Computed values

crystal  theory  remark  Ea for exchange with a surface atom [eV]
Co monomer on Ru(0001) with a quarter of the first-layer atoms replaced by Pb  DFT-PBEsol  not checked against measurements; a lower site may have been missed; the adatom is metastable, as it's lower once it enters or rearranges the surface; the added element's arrangement is assumed  1.148